a-InGaZnO4 (cooling rate 3 K/ps), O atom (bonded to 1 In, 2 Ga and 1 Zn; 3.79 Å from the defect) at an O vacancy holding one H (charge +1; as H on metal; the missing O was bonded to 3 Ga; nearest metals Ga at 1.6 Å, Ga at 2.1 Å, Ga at 2.7 Å, Ga at 2.8 Å and In at 3.3 Å)
functional: r2SCAN
remark: such values missed their lab check; a learned potential made the glass; includes a lasting rearrangement of the glass
C_Q(¹⁷O): -2.83 MHz
quadrupole asymmetry parameter η: 0.58

a-In–Ga–Zn–O with cation ratio In:Ga:Zn = 2:1:1, O atom (bonded to 4 In at 2.12 to 2.47 Å), quenched structure 3, no defects
functional: LAK on r²SCAN geometries
remark: such values missed their lab check; a learned potential made the glass
C_Q(¹⁷O): 2.91 MHz

amorphous In-Ga-Zn oxide (In:Ga:Zn = 1:3:2), O atom (bonded to 2 Ga; 3.97 Å from the defect) at interstitial H (charge -1; as H on metal; nearest metals Zn at 1.7 Å, Zn at 1.7 Å, Zn at 2.4 Å, Zn at 3.1 Å and In at 3.1 Å)
functional: r2SCAN
remark: such values missed their lab check; a learned potential made the glass; usually not the lowest form at this charge
C_Q(¹⁷O): 4.72 MHz
quadrupole asymmetry parameter η: 0.80

a-In–Ga–Zn–O with cation ratio In:Ga:Zn = 2:2:1, O atom (bonded to 1 In, 2 Ga and 1 Zn; 2.68 Å from the defect) at interstitial H (charge -1; as a hydroxyl; nearest metals Ga at 2.7 Å, Zn at 2.7 Å, In at 2.9 Å, In at 2.9 Å and In at 3.1 Å)
functional: r2SCAN
remark: such values missed their lab check; a learned potential made the glass; metals trap two of the electrons, and in HSE06 such forms are almost never as stable as charge +1
C_Q(¹⁷O): 2.35 MHz
quadrupole asymmetry parameter η: 0.59

amorphous In-Ga-Zn oxide (In:Ga:Zn = 1:4:1), O atom (bonded to 1 In and 2 Ga at 1.80 to 2.50 Å), defect-free, quenched sample 1
functional: r2SCAN
remark: such values missed their lab check; a learned potential made the glass
C_Q(¹⁷O): 5.32 MHz
quadrupole asymmetry parameter η: 0.35

a-In–Ga–Zn–O with cation ratio In:Ga:Zn = 4:1:1, O atom (bonded to 3 In and 1 Zn; 2.54 Å from the defect) at an O vacancy (charge 0; the missing O was bonded to 4 In; nearest metals In at 1.6 Å, In at 2.0 Å, In at 2.2 Å, In at 2.6 Å and Ga at 3.7 Å)
functional: HSE06 on r²SCAN geometries
remark: such values missed their lab check; a learned potential made the glass; it may ionize in a larger cell
C_Q(¹⁷O): -2.04 MHz

a-In–Ga–Zn–O with cation ratio In:Ga:Zn = 2:1:2, O atom (bonded to 1 In, 1 Ga and 1 Zn; 2.50 Å from the defect) at interstitial H (charge +1; as a hydroxyl; nearest metals Ga at 2.4 Å, In at 2.4 Å, In at 2.7 Å, Zn at 2.8 Å and Zn at 3.0 Å)
functional: HSE06 on r²SCAN geometries
remark: such values missed their lab check; a learned potential made the glass; the sign means little, as η is near 1
C_Q(¹⁷O): -4.87 MHz

In2O3 (amorphous), O atom (bonded to 4 In; 3.78 Å from the defect) at an O vacancy holding one H (charge -1; as H on metal; the missing O was bonded to 3 In; nearest metals In at 2.1 Å, In at 2.4 Å, In at 2.5 Å, In at 3.2 Å and In at 3.6 Å)
functional: LAK on r²SCAN geometries
remark: such values missed their lab check; a learned potential made the glass; it may ionize in a larger cell; metals trap two of the electrons, and in HSE06 such forms are almost never as stable as charge +1; includes a lasting rearrangement of the glass
C_Q(¹⁷O): -1.47 MHz

a-In–Ga–Zn–O with cation ratio In:Ga:Zn = 1:3:6, O atom (bonded to 1 Ga and 2 Zn; to 1 In, 1 Ga and 2 Zn without the defect; 3.74 Å from the defect) at interstitial H (charge -1; as a hydroxyl; nearest metals Ga at 2.4 Å, Zn at 2.6 Å, In at 2.7 Å, In at 2.7 Å and Zn at 3.0 Å)
functional: LAK on r²SCAN geometries
remark: such values missed their lab check; a learned potential made the glass; metals trap two of the electrons, and in HSE06 such forms are almost never as stable as charge +1
C_Q(¹⁷O): 4.83 MHz

indium zinc oxide (amorphous, 1 In per 3 Zn), O atom (bonded to 4 Zn; 3.58 Å from the defect) at interstitial H (charge +1; as a hydroxyl; nearest metals Zn at 2.5 Å, Zn at 2.5 Å, Zn at 2.5 Å, Zn at 2.6 Å and Zn at 2.7 Å)
functional: r2SCAN
remark: such values missed their lab check; a learned potential made the glass
C_Q(¹⁷O): 2.66 MHz
quadrupole asymmetry parameter η: 0.80

amorphous In-Ga-Zn oxide (In:Ga:Zn = 3:1:1), O atom (bonded to 2 In, 1 Ga and 1 Zn; 3.99 Å from the defect) at an O vacancy holding one H (charge +1; as H on metal; the missing O was bonded to 1 In and 3 Zn; nearest metals Zn at 2.0 Å, Zn at 2.1 Å, Zn at 2.4 Å, In at 2.5 Å and In at 3.0 Å)
functional: r2SCAN
remark: such values missed their lab check; a learned potential made the glass
C_Q(¹⁷O): 2.24 MHz
quadrupole asymmetry parameter η: 0.29

a-In–Ga–Zn–O with cation ratio In:Ga:Zn = 1:2:1, O atom (bonded to 2 Ga and 1 Zn; 2.53 Å from the defect) at interstitial H (charge -1; as H on metal; nearest metals In at 1.8 Å, Ga at 2.2 Å, Ga at 2.7 Å, Zn at 3.1 Å and In at 3.1 Å)
functional: LAK on r²SCAN geometries
remark: such values missed their lab check; a learned potential made the glass; usually not the lowest form at this charge
C_Q(¹⁷O): 5.47 MHz

a-In–Ga–Zn–O with cation ratio In:Ga:Zn = 3:1:2, O atom (bonded to 2 In and 1 Zn; to 2 In and 2 Zn without the defect; 2.47 Å from the defect) at interstitial H (charge +1; as a hydroxyl; nearest metals Zn at 2.5 Å, In at 2.5 Å, Zn at 2.7 Å, In at 2.8 Å and Ga at 3.5 Å)
functional: LAK on r²SCAN geometries
remark: such values missed their lab check; a learned potential made the glass; includes a lasting rearrangement of the glass
C_Q(¹⁷O): 5.35 MHz

amorphous In-Ga oxide (In:Ga = 3:1), O atom (bonded to 2 In and 1 Ga at 1.82 to 2.18 Å), defect-free, quenched sample 1
functional: LAK on r²SCAN geometries
remark: such values missed their lab check; a learned potential made the glass
C_Q(¹⁷O): 4.22 MHz

a-In–Ga–Zn–O with cation ratio In:Ga:Zn = 5:1:3, O atom (bonded to 1 In, 2 Ga and 1 Zn; 2.63 Å from the defect) at an O vacancy holding one H (charge +1; as H on metal; the missing O was bonded to 3 In and 1 Zn; nearest metals Zn at 1.8 Å, In at 2.2 Å, In at 2.3 Å, In at 2.5 Å and In at 3.6 Å)
functional: r2SCAN
remark: such values missed their lab check; a learned potential made the glass
C_Q(¹⁷O): 2.75 MHz
quadrupole asymmetry parameter η: 0.50

indium zinc oxide (amorphous, 1 In per 5 Zn), O atom (bonded to 1 In and 3 Zn at 1.92 to 2.11 Å), quenched structure 1, no defects
functional: r2SCAN
remark: such values missed their lab check; a learned potential made the glass
C_Q(¹⁷O): -1.95 MHz
quadrupole asymmetry parameter η: 0.74